{"formula": "AsKO₆Pu", "sg": "#2", "xc": "r2SCAN shifted to the HSE06 gap", "long-wavelength refractive index": 1.73, "high-frequency dielectric constant": 3.01, "RI at 589 nm": 1.77, "birefringence in the long-wavelength limit": 0.088, "double refraction for 589 nm light": 0.077, "V_d": 25}
{"formula": "LaORuSb", "sg": "#129", "xc": "r2SCAN meta-GGA", "cell volume per atom [A^3/atom]": 20}